oxygen on a monolayer of V on Pt(111) at +4% strain by BEEF-vdW (VASP, free layers: 2, k points: 12, layers: 4, spin orbit: False) -> E_ads(O) at 1/4 ML -5.61 eV, work function at 1/4 ML relative to the clean surface 0.13 eV
atomic oxygen on a +3% strained Pb(111) surface by BEEF-vdW (Quantum ESPRESSO) -> E_ads(O) at 1/4 ML -1.55 eV, work function at 1/4 ML relative to the clean surface -0.15 eV, vertical vibrational frequency of oxygen at a coverage of 1/4 monolayer 78.8 1/cm
O/Ru/Rh/Ru(0001) by the mean of r²SCAN and BEEF-vdW -> E_ads(O) at 1/4 ML -2.89 eV, differential O adsorption energy from 1/4 to 1/2 ML -2.46 eV, differential O chemisorption energy (1/2 → 1 ML) -1.77 eV, work function at 1/4 ML relative to the clean surface 0.24 eV, vertical vibrational frequency of oxygen at a coverage of 1/4 monolayer 475 1/cm, energy to exchange the top two layers with adsorbed oxygen 0.065 eV atom⁻¹
oxygen on a monolayer of Ni on Zn on Pt(111) at +3% strain by PET-MAD (a learned potential) -> E_ads(O) at 1/4 ML -4.32 eV, differential O adsorption energy from 1/4 to 1/2 ML -3.67 eV, differential O chemisorption energy (1/2 → 1 ML) -1.87 eV, vertical vibrational frequency of oxygen at a coverage of 1/4 monolayer 295 1/cm
O* on the Ir(111)-supported Zn monolayer with -4% applied strain by PET-MAD (a learned potential) -> E_ads(O) at 1/4 ML -2.84 eV, differential O adsorption energy from 1/4 to 1/2 ML -2.35 eV, differential O chemisorption energy (1/2 → 1 ML) 0.172 eV, vertical vibrational frequency of oxygen at a coverage of 1/4 monolayer 439 1/cm
atomic oxygen on a +0.7% strained Ag(111) surface by RPA (GPAW) -> E_ads(O) at 1/4 ML -0.306 eV
oxygen on a monolayer of Pb on Pb on Sc(0001) at +10.5% strain by PET-MAD (a learned potential) -> E_ads(O) at 1/4 ML -2.73 eV, differential O adsorption energy from 1/4 to 1/2 ML -2.84 eV, differential O chemisorption energy (1/2 → 1 ML) -2.35 eV, vertical vibrational frequency of oxygen at a coverage of 1/4 monolayer 153 1/cm
O/Pb/Pb/Y(0001) at +5.5% strain by PET-MAD (a learned potential) -> E_ads(O) at 1/4 ML -2.47 eV, differential O adsorption energy from 1/4 to 1/2 ML -2.70 eV, differential O chemisorption energy (1/2 → 1 ML) -2.17 eV, vertical vibrational frequency of oxygen at a coverage of 1/4 monolayer 240 1/cm
oxygen on Re_ML/W(110) by r²SCAN (our DFT code) -> E_ads(O) at 1/4 ML -3.59 eV, differential O adsorption energy from 1/4 to 1/2 ML -3.39 eV
oxygen on a monolayer of Tc on W(110) at +3% strain by the mean of r²SCAN and BEEF-vdW -> E_ads(O) at 1/4 ML -3.71 eV, differential O adsorption energy from 1/4 to 1/2 ML -3.39 eV, differential O chemisorption energy (1/2 → 1 ML) -2.86 eV, vertical vibrational frequency of oxygen at a coverage of 1/4 monolayer 445 1/cm, energy to exchange the top two layers with adsorbed oxygen 0.10 eV atom⁻¹
atomic oxygen on a -4.9% strained Be(0001) surface by BEEF-vdW (Quantum ESPRESSO) -> E_ads(O) at 1/4 ML -3.45 eV, differential O adsorption energy from 1/4 to 1/2 ML -2.50 eV, differential O chemisorption energy (1/2 → 1 ML) 0.577 eV, work function at 1/4 ML relative to the clean surface 0.68 eV, vertical vibrational frequency of oxygen at a coverage of 1/4 monolayer 547 1/cm
oxygen on Sc(0001) at +1.4% strain by HSE06 (our DFT code, free layers: 2, layers: 4) -> E_ads(O) at 1/4 ML -6.89 eV, differential O adsorption energy from 1/4 to 1/2 ML -6.76 eV, differential O chemisorption energy (1/2 → 1 ML) -6.54 eV, work function at 1/4 ML relative to the clean surface -0.16 eV
O adsorbed on monolayer Pt on Ag/Ta(110) under +3.4% strain by PET-MAD (a learned potential) -> E_ads(O) at 1/4 ML -3.12 eV, differential O adsorption energy from 1/4 to 1/2 ML -2.23 eV, differential O chemisorption energy (1/2 → 1 ML) -0.621 eV, vertical vibrational frequency of oxygen at a coverage of 1/4 monolayer 287 1/cm
oxygen on a monolayer of V on Ni(111) at +3% strain by PET-MAD (a learned potential) -> E_ads(O) at 1/4 ML -5.70 eV, differential O adsorption energy from 1/4 to 1/2 ML -5.27 eV, differential O chemisorption energy (1/2 → 1 ML) -4.17 eV, vertical vibrational frequency of oxygen at a coverage of 1/4 monolayer 576 1/cm
atomic oxygen on a -4% strained Th(111) surface by PET-MAD (a learned potential) -> E_ads(O) at 1/4 ML -6.00 eV, differential O adsorption energy from 1/4 to 1/2 ML -6.24 eV, differential O chemisorption energy (1/2 → 1 ML) -5.99 eV, vertical vibrational frequency of oxygen at a coverage of 1/4 monolayer 357 1/cm
oxygen on Pt(111) at +1% strain by PET-MAD (a learned potential) -> E_ads(O) at 1/4 ML -2.18 eV, differential O adsorption energy from 1/4 to 1/2 ML -1.55 eV, differential O chemisorption energy (1/2 → 1 ML) -0.459 eV, vertical vibrational frequency of oxygen at a coverage of 1/4 monolayer 444 1/cm
oxygen on Pt_ML/Pd(111) by HSE06 (our DFT code) -> E_ads(O) at 1/4 ML -1.02 eV, differential O adsorption energy from 1/4 to 1/2 ML -0.434 eV, differential O chemisorption energy (1/2 → 1 ML) 0.813 eV, work function at 1/4 ML relative to the clean surface 0.16 eV
oxygen on Pd(111) at -4.5% strain by the mean of r²SCAN and BEEF-vdW -> E_ads(O) at 1/4 ML -1.05 eV, work function at 1/4 ML relative to the clean surface 0.57 eV, energy to exchange the top two layers with adsorbed oxygen 0.00 eV atom⁻¹
oxygen on Co(0001) at -2% strain by RPA (VASP) -> E_ads(O) at 1/4 ML -2.76 eV, differential O adsorption energy from 1/4 to 1/2 ML -1.35 eV, differential O chemisorption energy (1/2 → 1 ML) -0.186 eV
oxygen on a monolayer of Ru on Cd on Ag(111) at -2% strain by the mean of r²SCAN and BEEF-vdW -> E_ads(O) at 1/4 ML -3.66 eV, differential O adsorption energy from 1/4 to 1/2 ML -3.38 eV, differential O chemisorption energy (1/2 → 1 ML) -2.45 eV, work function at 1/4 ML relative to the clean surface 0.17 eV, vertical vibrational frequency of oxygen at a coverage of 1/4 monolayer 443 1/cm, energy to exchange the top two layers with adsorbed oxygen 0.65 eV atom⁻¹
O* on the Pt(111)-supported W monolayer with +2.4% applied strain by PET-MAD (a learned potential) -> E_ads(O) at 1/4 ML -5.50 eV, differential O adsorption energy from 1/4 to 1/2 ML -5.66 eV, differential O chemisorption energy (1/2 → 1 ML) -4.93 eV, vertical vibrational frequency of oxygen at a coverage of 1/4 monolayer 506 1/cm
O* on the Re(0001)-supported Ti monolayer with +2% applied strain by HSE06 (VASP) -> E_ads(O) at 1/4 ML -7.08 eV
oxygen adsorbed on a single atomic layer of aluminum on vanadium (110) subjected to -0.6% strain by HSE06 (our DFT code) -> E_ads(O) at 1/4 ML -4.17 eV, differential O adsorption energy from 1/4 to 1/2 ML -4.11 eV, differential O chemisorption energy (1/2 → 1 ML) -4.50 eV, work function at 1/4 ML relative to the clean surface 0.31 eV
oxygen on Tc_ML/Ir(111) by r²SCAN (VASP) -> E_ads(O) at 1/4 ML -3.71 eV, differential O adsorption energy from 1/4 to 1/2 ML -3.47 eV, differential O chemisorption energy (1/2 → 1 ML) -3.09 eV, work function at 1/4 ML relative to the clean surface 0.21 eV, vertical vibrational frequency of oxygen at a coverage of 1/4 monolayer 512 1/cm